Simulation summary

formula, method, shortest bond from adsorbate C to surface Rh [Å], longest C-C bond length within the adsorbate [Å], longest C-H bond length within the adsorbate [Å]
CCHCHCCHC adsorbed on Rh(111), rev-vdW-DF2, 1.96, 1.47, 1.10